{"compound": "pristine (100) surface of TiN", "system": "WOCl4 adsorbed on a full inhibitor layer of butanethiol (bound by BuSH → C4H9S* + ½ H2; 5.6 per nm²), less one molecule per cell,, 1.78 nm² supercell", "method": "transition-state theory on r2SCAN+rVV10", "remark": "not checked against measurements; it binds more strongly between the inhibitors; rates may be too high at low temperature; the adsorbed precursor is ionized, so this holds only at about one per cell; the reference layer relaxed to a lower form; with estimated vibrations", "Arrhenius activation energy of molecular desorption at 400 °C [eV]": 0.82, "log10 of the attempt frequency for molecular desorption in s⁻¹ at 400 °C": 16.7, "log10 k_des (k_des in s⁻¹) for desorption of the intact molecule at 250 °C": 8.8, "log10 k_des (k_des in s⁻¹) for desorption of the intact molecule at 400 °C": 10.6, "log10 k_des (k_des in s⁻¹) for desorption of the intact molecule at 550 °C": 11.7}
{"compound": "bare Ru(0001)", "system": "HfCl4 adsorbed on a full inhibitor layer of acetone (bound by acetone → C3H5O* + ½ H2; 4.4 per nm²), less one molecule per cell,, 1.57 nm² cell", "method": "transition-state theory on r2SCAN+rVV10", "remark": "not checked against measurements; with estimated vibrations", "Arrhenius activation energy of molecular desorption at 250 °C [eV]": 1.32, "log10 of the attempt frequency for molecular desorption in s⁻¹ at 250 °C": 17.6, "log10 k_des (k_des in s⁻¹) for desorption of the intact molecule at 150 °C": 1.8, "log10 k_des (k_des in s⁻¹) for desorption of the intact molecule at 250 °C": 4.9, "log10 k_des (k_des in s⁻¹) for desorption of the intact molecule at 350 °C": 6.9}
{"compound": "a-SiO₂ slab with 4.1 surface OH per nm²", "system": "bis(1-dimethylamino-2-propoxo)copper adsorbed on a full inhibitor layer of (dimethylamino)trimethylsilane (bound by SiMe3(NMe2) + H* → SiC3H9* + C2H7N; 2.8 per nm²), less one molecule per cell,, 1.45 nm² supercell", "method": "transition-state theory on ωB97M-V//r2SCAN+rVV10", "remark": "not checked against measurements; one patch of a glass that a learned potential made; the slab has a lower form; with estimated vibrations", "Arrhenius activation energy of molecular desorption at 250 °C [eV]": 1.14, "log10 k_des (k_des in s⁻¹) for desorption of the intact molecule at 150 °C": 5.4, "log10 k_des (k_des in s⁻¹) for desorption of the intact molecule at 250 °C": 8.0, "log10 k_des (k_des in s⁻¹) for desorption of the intact molecule at 350 °C": 9.8}
{"compound": "native-oxide model for ruthenium consisting of a disordered RuO₂ layer on Ru(0001) with 3.8 OH per square nanometre", "system": "H2O adsorbed on a full inhibitor layer of acetic acid (bound by AcOH + OH* → C2H3O2* + H2O; 3.8 per nm²), 1.57 nm² supercell", "method": "transition-state theory on r2SCAN+rVV10", "remark": "this method missed its lab check on layers' densities and losses; one patch of a glass that a learned potential made", "Arrhenius activation energy of molecular desorption at 250 °C [eV]": 1.25, "log10 of the attempt frequency for molecular desorption in s⁻¹ at 250 °C": 17.3, "log10 k_des (k_des in s⁻¹) for desorption of the intact molecule at 150 °C": 2.4, "log10 k_des (k_des in s⁻¹) for desorption of the intact molecule at 250 °C": 5.2, "log10 k_des (k_des in s⁻¹) for desorption of the intact molecule at 350 °C": 7.1, "log10 k_des (k_des in s⁻¹) for desorption of the intact molecule at 450 °C": 8.5}
{"compound": "pristine (110) surface of NiAl", "system": "bis(ethylcyclopentadienyl)ruthenium adsorbed on a full inhibitor layer of aniline (bound by aniline → C6H6N* + ½ H2; 4.3 per nm²), 0.92 nm² supercell", "method": "transition-state theory on r2SCAN+rVV10", "remark": "not checked against measurements; with estimated vibrations", "Arrhenius activation energy of molecular desorption at 250 °C [eV]": 0.64, "log10 of the attempt frequency for molecular desorption in s⁻¹ at 250 °C": 18.2, "log10 k_des (k_des in s⁻¹) for desorption of the intact molecule at 150 °C": 10.6, "log10 k_des (k_des in s⁻¹) for desorption of the intact molecule at 250 °C": 12.1, "log10 k_des (k_des in s⁻¹) for desorption of the intact molecule at 350 °C": 13.0}
{"compound": "clean W(110) surface", "system": "MoCl5 adsorbed on a full inhibitor layer of benzoic acid (bound by PhCOOH → C7H5O2* + ½ H2; 2.0 per nm²), 1.48 nm² supercell", "method": "transition-state theory on r2SCAN+rVV10", "remark": "not checked against measurements; the inhibitors move aside, over an unknown barrier; with estimated vibrations", "Arrhenius activation energy of molecular desorption at 400 °C [eV]": 1.78, "log10 of the attempt frequency for molecular desorption in s⁻¹ at 400 °C": 17.7, "log10 k_des (k_des in s⁻¹) for desorption of the intact molecule at 250 °C": 0.5, "log10 k_des (k_des in s⁻¹) for desorption of the intact molecule at 400 °C": 4.4, "log10 k_des (k_des in s⁻¹) for desorption of the intact molecule at 550 °C": 6.8}
{"compound": "a-HfO₂ slab with 6.7 surface OH per nm²", "system": "Hf(NO3)4 adsorbed on a full inhibitor layer of (dimethylamino)trimethylsilane (bound by SiMe3(NMe2) + H* → SiC3H9* + C2H7N; 2.5 per nm²), less one molecule per cell,, 1.19 nm² supercell", "method": "transition-state theory on HSE06-D3(BJ)//r2SCAN+rVV10", "remark": "not checked against measurements; one patch of a glass that a learned potential made; with estimated vibrations", "Arrhenius activation energy of molecular desorption at 250 °C [eV]": 1.95, "log10 k_des (k_des in s⁻¹) for desorption of the intact molecule at 150 °C": -1.7, "log10 k_des (k_des in s⁻¹) for desorption of the intact molecule at 250 °C": 2.7, "log10 k_des (k_des in s⁻¹) for desorption of the intact molecule at 350 °C": 5.7}
{"compound": "AlN(0001) with its topmost Al atoms 75% NH₂-capped and 25% NH₃-capped, following MoOCl₄ chemisorption via N-H* + MoOCl₄ → N-MoOCl₃* + HCl", "system": "H2 adsorbed, 1.00 nm² supercell", "method": "transition-state theory on optB88-vdW//r2SCAN+rVV10", "remark": "not checked against measurements; the polar slab has an unscreened field; the precursor's own reaction is doubtful", "Arrhenius activation energy of molecular desorption at 250 °C [eV]": 0.05}